Simulation summary

CdCa₃Se₃S (space group #221); r²SCAN; magnetic moment: 0.0 Bohr magnetons per atom
lithium magnesium titanium oxide (LiMg₇Ti₈O₂₄) (space group #146); r²SCAN+U (remark: the magnetic order is undecided); magnetic moment: 0.0 Bohr magnetons per atom
SrGa4O7 (space group C2/c); a calculation of effective masses (r²SCAN on HSE06's structure, without spin-orbit coupling); splitting between the spin-up and spin-down conduction band minima: 0.00 eV; interband spacing to the next-higher band at the electron band edge: 2.87 eV; smallest energy separation to the next band among states near the valence band maximum: 0.44 eV; minimum eigenvalue of the hole effective-mass tensor: 0.95 mₑ; magnitude of the exchange splitting of the valence band edge: 0.00 eV; vertical energy spacing from the valence band edge to the next band below: 0.51 eV
calcium indium phosphide (Ca₃In₂P₄) (space group #58), Na_{Ca} center; the study of a defect (r²SCAN, against HSE06's band edges); formation energy of the defect with the Fermi level at mid-gap, under growth conditions that favour it: 0.02 eV
ordered MgTe₀.₂Se₀.₈ (space group #87); HSE; theoretical smallest direct gap: 2.48 eV; theoretical fundamental gap including spin–orbit effects: 2.08 eV
thallium cobalt oxide (TlCo₃O₆) (space group #63); r²SCAN; mass per unit volume: 6.98 g/cc; cohesive energy: 4.51 eV atom⁻¹
Ta-Co-Ga-Al compound Ta₄Co₈Ga₃Al (space group #123); r²SCAN; maximum local magnetic moment: 1.17 μ_B; net magnetization: 0.45 T; modulus of the electron spin polarization P(EF): 100 %; energy gain of the FM state over the most stable alternative spin configuration: 21 meV per magnetic atom
potassium platinum oxide (K₃PtO₄) (space group #58); r²SCAN; magnetic moment: 0.0 Bohr magnetons per atom
Ta-Rh-In compound TaRh₆In₅ (space group #123), (113) facet; RPBE; E_ads(H) from RPBE: -0.44 eV; E_ads(S) from RPBE: -1.86 eV; RPBE adsorption energy of H relative to that of S: 1.42 eV
ScCu₂YTeSe₃ (space group #156); HSE; theoretical electronic band gap: 1.4 eV
Al₂MnNiBe₂O₈ (space group #11); r²SCAN+U; bulk elastic modulus: 216 GPa
MgAg3 (space group I4/mmm), (001) surface; r²SCAN; γ_surf: 1.0 J/m²
gold titanium nitride (Au₃Ti₁₀N₉) (space group #99); r²SCAN; average volume per atom: 11 Å^3/atom
copper vanadium sulfide (CuVS₃) (space group #62); r²SCAN; mass per unit volume: 3.88 g/cc; formation energy with respect to competing phases: 81 meV atom⁻¹; cohesive energy: 4.21 eV atom⁻¹
Mn-Ir-Be compound MnIr₂Be (space group #225); r²SCAN; bulk elastic modulus: 253 GPa
nickel iridium germanide (NiIrGe₂) (space group #31); r²SCAN+rVV10; average volume per atom: 14 Å^3/atom
InCs₂AsTe (space group #53); r²SCAN+rVV10; rigidity modulus: 6 GPa; modulus of elasticity in tension: 16 GPa
MgCu₃Ba₆Li₇Ge₄Si₂S₂₄ (space group #1); HSE; theoretical electronic band gap: 3.0 eV
neodymium iron oxide (NdFeO₃) (space group #62); r²SCAN+U (remark: 4f moments left out); magnetic moment: 0.0 Bohr magnetons per atom
W-Ni-Pt compound WNiPt (space group #15); r²SCAN; average volume per atom: 14 Å^3/atom
magnesium titanium nitride (Mg₂Ti₉N₁₀) (space group #164); r²SCAN; mass per unit volume: 4.87 g/cc; formation energy with respect to competing phases: 24 meV atom⁻¹; cohesive energy: 6.21 eV atom⁻¹; N(EF): 0.37 per eV per atom
Pd₃As₄P₂ (space group #29); r²SCAN; average volume per atom: 18 Å^3/atom
lanthanum bismuth aluminum oxide (LaBiAl₂O₆) (space group #146); G0W0 from r²SCAN (with r²SCAN's spin-orbit coupling added); minimum vertical band gap from one-shot GW with spin-orbit coupling: 4.69 eV; theoretical minimum direct gap minus fundamental gap from G0W0 with spin-orbit coupling: 0.11 eV
ThSbSe (space group P4/nmm), (001) surface; r²SCAN (remark: on (001), next to Th); r2SCAN activation energy for H₂ dissociation from the gas phase: 1.18 eV; DFT-r2SCAN reaction barrier for H₂ dissociation from the adsorbed molecular precursor: 1.26 eV; r2SCAN transition-state energy for H₂ dissociation: 1.18 eV; r2SCAN final-state (FS) energy of H₂ split into neighbouring adsorbates: 0.69 eV